[r2SCAN+rVV10] bare Ru(10-10) following sulfur adsorption, 17.4 × 10¹⁴ cm⁻² S added, 0.92 nm² cell (remark: a rebuilt layer, which a real surface needn't reach; from a provisional projection; r2SCAN+rVV10's magnetism here may be an artefact): mean ICOHP of the intact Ru–Ru back bonds before modification, for surface Ru bonded to 1 S of the added atoms = -1.45 eV, final-state average ICOHP of the unbroken back bonds to Ru of surface Ru atoms having 1 added S neighbors = -1.45 eV